Computed values

| Formula | Space group | Theory | Result |
|---|---|---|---|
| Ag1 Ba2 Zn3 | Fmmm | r²SCAN | product of resistivity and electron mean free path along the least favourable axis 19.2 ×10⁻¹⁶ Ω m² |
| Tl2Ni(SO4)2·6H2O | P21/c | r²SCAN+U | me* (8° from [10−1]) 5.1 m_0; electron m* (∥ b) 6.0 m_0; me* (21° from a*) 15 m_0 |
| Ca4 Sr3 | Immm | r²SCAN | density ρ 2.06 g/cm³ |
| ZnGa3ON3 | P1 | r²SCAN | V/N 11.6 Å³/atom |